Task: estimate the DFT-LDA result for the (100) surface of Zr3SnN [Cmcm, #63] (film thickness 3.4 Å) (remark: doubtful: it includes the strain energy of another functional's geometry).
Answer: surface energy 2.10 J/m2

Task: estimate the DFT (PBEsol) result for the (11-20) surface of K6O2Se [P-31m, #162] (film thickness 6.9 Å).
Answer: surface energy 0.23 J/m2

Task: estimate the PET-MAD-S 1.6 (machine-learned potential) result for the (001) surface of SrH4N2 [I41/amd] (8.2 Å film).
Answer: surface energy 0.41 J/m2

Task: estimate the r2SCAN meta-GGA result for the (100) surface of ZrCu2Si2 [I4/mmm, #139] (film thickness 7.4 Å).
Answer: surface energy 1.91 J/m2

Q: What does HSE06 hybrid DFT give for the (110) surface of Ti4CN3 [P2/c] (7.6 Å film) (remark: doubtful: it includes the strain energy of another functional's geometry)?
A: The surface energy is 2.20 J/m2.

Q: What does HSE06 hybrid DFT give for the (010) surface of Cd5S2Se2Te [Cm, #8] (film thickness 8.6 Å)?
A: The surface energy is 0.30 J/m2.

Q: What does DFT-LDA give for the (100) surface of ZrAl2Si [I4/mmm, #139] (film thickness 9.6 Å) (remark: doubtful: it includes the strain energy of another functional's geometry)?
A: The surface energy is 1.80 J/m2.

Task: estimate the PBEsol+D3(BJ) result for the (100) surface of SrCa2Zn2 [Cmmm, #65] (film thickness 6.6 Å) (remark: doubtful: it includes the strain energy of another functional's geometry).
Answer: surface energy 0.84 J/m2

Task: estimate the HSE06 hybrid DFT result for the (001) surface of Zn2ZrF8 [C2/m, #12] (film thickness 8.5 Å).
Answer: surface energy 0.08 J/m2

Q: What does r2SCAN meta-GGA give for the (11-20) surface of MgCd2ZnS4 [R3m, #160] (film thickness 8.0 Å)?
A: The surface energy is 0.48 J/m2.

Q: What does r2SCAN+rVV10 give for the (001) surface of cobalt tellurite (CoTeO3) [Pnma, #62] (film thickness 10.5 Å) (remark: not the ground state; doubtful: it includes the strain energy of another functional's geometry)?
A: The surface energy is 0.84 J/m2.

Task: estimate the r2SCAN+D3(BJ) result for the (110) surface of SrAgBi [F-43m, #216] (film thickness 12.5 Å).
Answer: surface energy 0.73 J/m2

Task: estimate the DFT-LDA result for the (100) surface of TaNbSn [I4mm, #107] (film thickness 3.5 Å) (remark: doubtful: it includes the strain energy of another functional's geometry).
Answer: surface energy 2.23 J/m2

Task: estimate the r2SCAN meta-GGA result for the (100) surface of LaYBC2 [I4mm, #107] (film thickness 9.4 Å) (remark: doubtful: the cell's symmetry or starting geometry may have kept it from a lower structure).
Answer: surface energy 1.51 J/m2

Task: estimate the r2SCAN meta-GGA result for the (100) surface of arsenopyrite-type rhodium diphosphide [P21/c, #14] (film thickness 5.3 Å).
Answer: surface energy 1.24 J/m2

Task: estimate the HSE06 hybrid DFT result for the (100) surface of SrAg3Ga [I4mm, #107] (film thickness 7.0 Å) (remark: doubtful: it includes the strain energy of another functional's geometry).
Answer: surface energy 0.73 J/m2

Q: What does HSE12 give for the (100) surface of YRh2Zn2 [P4/mbm] (7.2 Å film) (remark: doubtful: it includes the strain energy of another functional's geometry)?
A: The surface energy is 1.70 J/m2.

Task: estimate the HSE06 hybrid DFT result for the (100) surface of CaAg2SnS4 [I-42m, #121] (film thickness 9.2 Å).
Answer: surface energy 0.64 J/m2

Task: estimate the DFT (PBEsol) result for the (100) surface of FePdP [P4/nmm, #129] (film thickness 9.0 Å).
Answer: surface energy 1.88 J/m2

Task: estimate the MEAM (force field) result for the (010) surface of Pt5Cu7 [C2/m, #12] (film thickness 8.1 Å).
Answer: surface energy 1.66 J/m2

Task: estimate the DFT-LDA result for the (100) surface of V10Mo [C2/m, #12] (film thickness 15.9 Å) (remark: doubtful: it includes the strain energy of another functional's geometry).
Answer: surface energy 3.07 J/m2

Q: What does r2SCAN meta-GGA give for the (010) surface of Sc3As2 [Pnma, #62] (film thickness 5.8 Å)?
A: The surface energy is 1.55 J/m2.

Q: What does DFT-LDA give for the (100) surface of Ba2Sr2P2O [I4/mmm, #139] (film thickness 12.1 Å)?
A: The surface energy is 0.89 J/m2.

Q: What does BEEF-vdW give for the (010) surface of Sc3Ru2Co [Cmmm, #65] (film thickness 19.9 Å) (remark: doubtful: it includes the strain energy of another functional's geometry)?
A: The surface energy is 1.96 J/m2.